Within PBE, ordered ZnTe₀.₅Se₀.₂₅S₀.₂₅ (space group #111) is found to have an electron band mass of 0.09 m₀.
Within PBE, ScInO₃ (space group #33) is found to have an electron band mass of 0.37 m₀.
Within PBE+D3(BJ), bismuth tellurium iodide (space group #186) is found to have an electron band mass of 0.38 m₀.
SnSiGe₄C₆ (space group #8) was studied in GFN1-xTB (tight binding), where its electron band mass equals 0.41 m₀.
Within PBE, SnGeSi₄O₁₂ (space group #21) is found to have an electron band mass of 0.80 m₀.
BaSrZrSnO6 (space group I-4) was studied in PBEsol, where its electron band mass equals 0.50 m₀.
Within PBE+D3(BJ), NaLi₅CdBr₈ (space group #71) is found to have an electron band mass of 0.37 m₀.
A sheet of BN (space group P-6m2) (1 layer) was studied in PW91, where its electron band mass equals 0.94 m₀.
Within LDA, a nanosheet of Sb₆SSe₄Te₄ (space group #8) (2-layer) is found to have an electron band mass of 0.10 m₀.
Hf₂Sn₂S₅O₃ (space group #8) was studied in PBE, where its electron band mass equals 0.28 m₀.
ordered Sn₀.₇₅Si₀.₂₅C (space group #215) was studied in LDA, where its electron band mass equals 0.57 m₀.
Within r²SCAN, Na2LiN3O6 (space group Imm2) is found to have an electron band mass of 3.83 m₀.
YAl₄N₅ (space group #71) was studied in PBE, where its electron band mass equals 0.46 m₀.
Within vdW-DF, a nanosheet of rhombohedral tungsten(IV) sulfide (2-layer) is found to have an electron band mass of 0.34 m₀.
Within PBE, MgSiO3 (space group C2/m) is found to have an electron band mass of 0.42 m₀.
A sheet of 1T-HfSe2 (space group P-3m1) (2 layers) was studied in LDA (remark: doubtful: the gap is so narrow that the bands may be inverted), where its electron band mass equals 0.31 m₀.